ordered BiAsSe0.5Te2.5, two-dimensional (2D) nanosheet, constrained to the Bi2Sb2SeTe5 lattice
functional: LDA
remark: doubtful
E_vac − E_VBM: 5.19 eV

WS2, two-dimensional (2D) nanosheet, uniaxial strain of +4.5% parallel to the shortest primitive vector, no Poisson relaxation
functional: WC
E_vac − E_VBM: 5.66 eV

ordered In0.5Ga0.5Se, two-dimensional (2D) nanosheet
functional: WC
remark: doubtful
E_vac − E_VBM: 5.99 eV

Hf3S5Se, sheet
functional: GGA-PBEsol
E_vac − E_VBM: 6.12 eV

WO2, sheet
functional: PBE+U
E_vac − E_VBM: 6.35 eV

GeCrTe3, two-dimensional (2D) nanosheet
functional: rSCAN
E_vac − E_VBM: 5.10 eV

ordered W0.5Mo0.5S1.75Se0.25, two-dimensional (2D) nanosheet
functional: GGA-PBE
remark: doubtful
E_vac − E_VBM: 5.64 eV

GeP, two-dimensional (2D) nanosheet, biaxial in-plane strain ε = +1%
functional: GGA-PBEsol
E_vac − E_VBM: 5.69 eV

SnTe, two-dimensional (2D) nanosheet, +1.5% in-plane uniaxial strain perpendicular to the shortest lattice vector
functional: GGA-PBEsol
remark: doubtful: the k-points may have missed a band edge, or a crossing of bands
E_vac − E_VBM: 4.01 eV

VOCl, two-dimensional (2D) nanosheet, biaxial in-plane strain ε = -2%
functional: HSE
remark: doubtful: this k-mesh is coarse for a metal
E_vac − E_VBM: 7.05 eV

GeSe, two-dimensional (2D) nanosheet, uniaxial strain of +0.75% parallel to the shortest primitive vector
functional: GGA-PBE
E_vac − E_VBM: 4.54 eV

ZrSnS4, two-dimensional (2D) nanosheet, biaxial in-plane strain ε = -0.5%
functional: LDA
E_vac − E_VBM: 6.59 eV

ZrSSe, sheet, +0.5% biaxial strain in its plane
functional: optB86b-vdW
remark: doubtful
E_vac − E_VBM: 6.01 eV

SnPtSe4, two-dimensional (2D) nanosheet, constrained to the SnPtS4 lattice
functional: GGA-PBE
E_vac − E_VBM: 5.15 eV

PtPdSe2S2, two-dimensional (2D) nanosheet, biaxial in-plane strain ε = -0.8%
functional: GGA-PBEsol
E_vac − E_VBM: 5.49 eV

PbO, sheet, +6% uniaxial strain in its plane, at right angles to a shortest lattice vector, other dimensions held
functional: GGA-PBEsol
E_vac − E_VBM: 4.54 eV

CrCl3, two-dimensional (2D) nanosheet
functional: LDA+U
E_vac − E_VBM: 7.71 eV

As2S3, sheet
functional: revPBE+D3
E_vac − E_VBM: 5.56 eV

GeBi2Te4, two-dimensional (2D) nanosheet
functional: HSE06@PBE
E_vac − E_VBM: 5.34 eV

ZnGeCl6, two-dimensional (2D) nanosheet
functional: GGA-PBEsol
E_vac − E_VBM: 7.64 eV

ordered W0.5Mo0.5Se2, two-dimensional (2D) nanosheet, constrained to the WMoS4 lattice
functional: GGA-PBEsol
E_vac − E_VBM: 5.10 eV

MoSeTe, two-dimensional (2D) nanosheet, biaxial in-plane strain ε = +1.2%
functional: LDA
E_vac − E_VBM: 5.36 eV

Mo2SeTe3, sheet, +1% uniaxial strain in its plane, at right angles to a shortest lattice vector, other dimensions held
functional: HSE
remark: doubtful
E_vac − E_VBM: 5.18 eV

SbInSe2Te, two-dimensional (2D) nanosheet
functional: r²SCAN
remark: doubtful
E_vac − E_VBM: 5.35 eV

BiCl3, two-dimensional (2D) nanosheet
functional: GGA-PBEsol
E_vac − E_VBM: 7.68 eV

BAs, sheet
functional: LDA
E_vac − E_VBM: 5.02 eV

WSSe, two-dimensional (2D) nanosheet
functional: r²SCAN
remark: doubtful
E_vac − E_VBM: 6.01 eV

ordered GeS0.5Se0.5, two-dimensional (2D) nanosheet, uniaxial strain of +2% parallel to the shortest primitive vector
functional: LDA
E_vac − E_VBM: 4.64 eV

Zn2NBr, two-dimensional (2D) nanosheet, biaxial in-plane strain ε = -2%
functional: GGA-PBE
remark: doubtful
E_vac − E_VBM: 4.01 eV

SnI2, two-dimensional (2D) nanosheet, constrained to the GeI2 lattice
functional: PBE0@PBE
E_vac − E_VBM: 6.37 eV

ordered In0.5Ga0.5S, two-dimensional (2D) nanosheet, biaxial in-plane strain ε = +1.5%
functional: PBEsol+SOC
remark: doubtful
E_vac − E_VBM: 6.44 eV

ordered Mg0.5Cd0.5Cl2, two-dimensional (2D) nanosheet, uniaxial strain of +4% in the sheet plane, transverse to the shortest primitive vector, no Poisson relaxation
functional: HSE
E_vac − E_VBM: 8.81 eV